Computed values

- KNiIrCl₆ in P312, no. 149, neutral Cuᵢ, periodic cell with 27 atoms: PBEsol greatest distance moved by any host atom 0.237 angstrom
- Tl3AsSe3 in R3m, neutral Se interstitial, 28-atom cell: r2SCAN greatest distance moved by any host atom 0.945 angstrom
- Cd3Hg3SeTe5 in P3m1, neutral Se interstitial, 36-atom cell: r2SCAN greatest distance moved by any host atom 1.635 angstrom
- IrRh in R-3m, no. 166, neutral Cᵢ, periodic cell with 32 atoms: r2SCAN greatest distance moved by any host atom 0.100 angstrom
- Ta4V3 in P6/mmm, neutral V vacancy, 28-atom cell: r2SCAN greatest distance moved by any host atom 0.149 angstrom
- Ni₄AuGa₃ in P4/mmm, no. 123, neutral Ni(Ga) (site 2 of 3), periodic cell with 32 atoms: r2SCAN greatest distance moved by any host atom 0.065 angstrom
- Fe₃ZnAl₄ in P4/mmm, no. 123, neutral Zn(Fe) (site 2 of 3), periodic cell with 32 atoms: r2SCAN (remark: doubtful) greatest distance moved by any host atom 0.090 angstrom
- La4GeP2Se in P2/m, neutral O interstitial, 32-atom cell: r2SCAN greatest distance moved by any host atom 0.244 angstrom
- BaZnIn3 in I4mm, neutral B interstitial, 25-atom cell: r2SCAN greatest distance moved by any host atom 0.824 angstrom
- Cd5Zn2Se3Te4 in P1, neutral F interstitial, 28-atom cell: PBEsol greatest distance moved by any host atom 0.539 angstrom
- Ba₃Ti₂SnO₉ in Cmm2, no. 35, neutral Sn(Ti), periodic cell with 30 atoms: HSE06 greatest distance moved by any host atom 0.159 angstrom
- VHf₂TaC₄ in R-3m, no. 166, neutral Nᵢ, periodic cell with 32 atoms: r2SCAN greatest distance moved by any host atom 1.453 angstrom
- Sc₃RuGa₂Al₃ in P31m, no. 157, neutral Hᵢ, periodic cell with 27 atoms: r2SCAN greatest distance moved by any host atom 0.075 angstrom
- RuFeP₂ in Pmc2₁, no. 26, neutral Nᵢ, periodic cell with 32 atoms: PBEsol greatest distance moved by any host atom 0.602 angstrom
- AuCu3-type NpPd₃, neutral Pdᵢ, periodic cell with 32 atoms: PBEsol greatest distance moved by any host atom 0.499 angstrom
- Ti₆PtSn₂ in P-62m, no. 189, neutral Pt(Ti) (14-fold site), periodic cell with 27 atoms: r2SCAN greatest distance moved by any host atom 0.102 angstrom
- Cs2AuBi in Cmcm, neutral Au-on-Cs antisite, 32-atom cell: r2SCAN greatest distance moved by any host atom 1.222 angstrom
- Ca2Au8Sn in P-1, neutral Ca interstitial, 33-atom cell: PBEsol greatest distance moved by any host atom 1.559 angstrom
- Na2CS3 in C2/c, neutral Li interstitial, 36-atom cell: r2SCAN greatest distance moved by any host atom 0.598 angstrom
- BaIrAlO₆ in P312, no. 149, neutral Baᵢ, periodic cell with 54 atoms: r2SCAN greatest distance moved by any host atom 0.556 angstrom
- In₄GaAl₂As₇ in R3m, no. 160, neutral Fᵢ, periodic cell with 42 atoms: r2SCAN greatest distance moved by any host atom 0.859 angstrom
- CaMgCu in P31m, no. 157, neutral Caᵢ, periodic cell with 27 atoms: r2SCAN (remark: doubtful: a label or description may not fit the structure that was computed) greatest distance moved by any host atom 3.874 angstrom
- ScHfPd₄Ga₂ in P-6m2, no. 187, neutral Oᵢ, periodic cell with 32 atoms: r2SCAN greatest distance moved by any host atom 0.387 angstrom
- CaZnPH in R-3m, neutral Zn interstitial, 32-atom cell: r2SCAN greatest distance moved by any host atom 0.115 angstrom
- CuSiF₆ (copper fluorosilicate) in P-1, no. 2, neutral Fᵢ, periodic cell with 32 atoms: r2SCAN greatest distance moved by any host atom 0.881 angstrom
- Hf₃MnN in Cmcm, no. 63, neutral V(Hf) (site 1 of 2), periodic cell with 30 atoms: r2SCAN greatest distance moved by any host atom 0.241 angstrom
- Cd₂OS in Cmc2₁, no. 36, neutral V(Cd) (4-fold site), periodic cell with 32 atoms: r2SCAN greatest distance moved by any host atom 0.366 angstrom
- Nb₃Cu in P4/nmm, no. 129, neutral Oᵢ, periodic cell with 32 atoms: r2SCAN greatest distance moved by any host atom 0.300 angstrom
- LaCuPdSb2 in P4/nmm, neutral B interstitial, 40-atom cell: r2SCAN greatest distance moved by any host atom 0.339 angstrom
- RbAuCl₄ (rubidium tetrachloroaurate) in C2/c, no. 15, neutral Auᵢ, periodic cell with 36 atoms: r2SCAN greatest distance moved by any host atom 0.334 angstrom
- SrCu₂Al₃ in Cmcm, no. 63, neutral Bᵢ, periodic cell with 24 atoms: r2SCAN greatest distance moved by any host atom 0.090 angstrom
- Hf₆PdIn₂ in P-62m, no. 189, neutral Hfᵢ, periodic cell with 27 atoms: r2SCAN greatest distance moved by any host atom 0.634 angstrom